Computed values

Crystal; Theory; Remark; Result
gas-phase reaction SiF3CH3 → CH3F + SiF2; r²SCAN+rVV10//PBE0-D3(BJ); not checked against measurements; molar reaction enthalpy at 298 K 427.6 kJ mol⁻¹
gas-phase oxidative addition MoCp2 + NH3 → MoH(NH2)Cp2; PBE0-D3(BJ)//ωB97X-D3(BJ); the same calculation in ωB97M-V missed its lab check on transition metals' reaction enthalpies; ΔH of reaction at 298 K -34.7 kJ mol⁻¹
gas-phase reaction GaEt3 + H2S → GaEt2(SH) + C2H6; CCSD(T)//PBE0-D3(BJ); not checked against measurements; enthalpy change of the reaction at 298 K -122.7 kJ mol⁻¹
gas-phase reaction Sc(OiPr)3 → ScH(OiPr)2 + Me2CO; ωB97M-V//PBE0-D3(BJ); not checked against measurements; "enthalpy change of the reaction at 298 K 222.8 kJ mol⁻¹; reaction free energy at 298 K and 1 bar 171 kJ mol⁻¹; reaction free energy at 500 K and 1 bar 134 kJ mol⁻¹; reaction free energy at 700 K and 1 bar 96 kJ mol⁻¹"